At the DFT (PBEsol) level, monoclinic ordered Cd0.5Mg0.25Zn0.25S0.5Se0.5 (space group Pm, no. 6) (remark: doubtful) shows an εs of 9.3.

At the DFT (PBEsol) level, orthorhombic Hf2InB2 (space group Cmmm, no. 65) shows a ΔEf of -0.66 eV per atom.

According to HSE06 hybrid DFT, trigonal La3LuO6 (space group P3m1, no. 156) (at p = 15 GPa) has a calculated Eg of 5.38 eV.

According to DFT (PBEsol), Zn3SnTe4 (space group I-42m) has a lowest optical phonon frequency at Γ (imaginary shown as negative) of 23.32 cm^-1.